hexagonal AlCu in P-6m2, No. 187 by DFT (r2SCAN) -> density of states within about 0.2 eV of the Fermi level 0.211 states/eV per atom, mean Fermi velocity 8.814 10⁵ m/s
FeB-type LaSi in Pnma, neutral Si vacancy, 32-atom cell by DFT (r2SCAN) -> density of states within about 0.4 eV of the Fermi level 0.824 states/eV per atom